At the transition-state theory on HSE06-D3(BJ)//r2SCAN+rVV10 level, the reaction RuCpEt(CO)2 → Ru(C5H5)Et(CO)* + CO (RuCpEt(CO)2 = dicarbonyl(cyclopentadienyl)(ethyl)ruthenium) at a full inhibitor layer of bis(dimethylamino)dimethylsilane (bound by SiMe2(NMe2)2 + H* → SiC4H12N* + C2H7N; 2.1 per nm²), less one molecule per cell, on amorphous SiO₂ with 4.1 OH/nm² (in-plane cell area 1.45 nm², pressure of the gas 10 Pa) (remark: not checked against measurements; from a constrained structure, not a true saddle; one patch of a glass that a learned potential made; the reference layer relaxed to a lower form; the slab has a lower form; with estimated vibrations) shows a decadic logarithm of the rate coefficient in s⁻¹ for reaction out of the adsorbed state at 250 °C of -11.8.

At the r2SCAN+rVV10 level, Mo(CO)6 adsorbed on a full inhibitor layer of HCOOH (bound by HCOOH → CHO2* + ½ H2; 5.6 per nm²) on pristine (100) surface of TiN (1.78 nm² supercell) (remark: its electronic state is in doubt) shows a shortest C–H distance between the molecule and an inhibitor (C in the molecule, H in the inhibitor) of 2.70 Å, a precursor Mo height above the top non-hydrogen atom of the undisturbed layer of 3.9 Å and a Bader charge of the adsorbate of -0.01 e.

At the transition-state theory on optB88-vdW//r2SCAN+rVV10 level, the reaction C5H9O2* → C5H9O* + O* at a full inhibitor layer of pivalic acid (bound by tBuCOOH → C5H9O2* + ½ H2; 3.4 per nm²) on bare (111) face of copper (1.48 nm² supercell) (remark: r2SCAN+rVV10 missed its lab check on layers' densities and losses; other bonds change too; the products may lie far above their lowest places; with estimated vibrations) shows a log10 of the backward rate constant (s⁻¹) at 250 °C of 11.2.

According to transition-state theory on ωB97M-V//r2SCAN+rVV10, the reaction O-H* + Hf(NEtMe)4 → O-Hf(NEtMe)3* + HNEtMe (Hf(NEtMe)4 = tetrakis(ethylmethylamido)hafnium) at a full inhibitor layer of ethanol (bound by EtOH + OH* → C2H5O* + H2O; 5.9 per nm²) on amorphous HfO₂ with 6.7 OH/nm² (in-plane cell area 1.19 nm², pressure of the gas 10 Pa) (remark: not checked against measurements; a lower path may exist; crowded by its periodic images; from a constrained structure, not a true saddle; one patch of a glass that a learned potential made; the final products' energy is unknown; with estimated vibrations) has a log10 of the site-normalised net rate (s⁻¹) at 150 °C, parallel reactions not considered of -54.8, a log10 of the site-normalised net rate (s⁻¹) at 250 °C, parallel reactions not considered of -45.7 and a log10 of the site-normalised net rate (s⁻¹) at 350 °C, parallel reactions not considered of -39.5.

At the transition-state theory on r2SCAN+rVV10 level, the reaction HfCl4 → HfCl3* + Cl* at a full inhibitor layer of (dimethylamino)dimethyl(3,3,3-trifluoropropyl)silane (bound by SiMe2(C2H4CF3)(NMe2) → SiC7H15NF3* + ½ H2; 1.9 per nm²), less one molecule per cell, on bare (0001) face of ruthenium (in-plane cell area 1.57 nm², pressure of the gas 10 Pa) (remark: not checked against measurements; an unconfirmed saddle; the inhibitors move aside, over an unknown barrier; the product can fall back, so it assumes a further step that takes 1 s; with estimated vibrations) shows a log10 of the site-normalised net rate (s⁻¹) at 150 °C, parallel reactions not considered of -0.4, a log10 of the site-normalised net rate (s⁻¹) at 250 °C, parallel reactions not considered of -0.2 and a log10 of the site-normalised net rate (s⁻¹) at 350 °C, parallel reactions not considered of -0.1.

According to rev-vdW-DF2//r2SCAN+rVV10, tetrakis(dimethylamido)hafnium adsorbed on a full inhibitor layer of (dimethylamino)dimethyl(3,3,3-trifluoropropyl)silane (bound by SiMe2(C2H4CF3)(NMe2) → SiC6H13NF3* + CH3*; 1.3 per nm²) on bare W(110) (1.48 nm² cell) (remark: not checked against measurements; the inhibitors move aside, over an unknown barrier) has an adsorption energy of the intact molecule, negative when bound of -0.96 eV.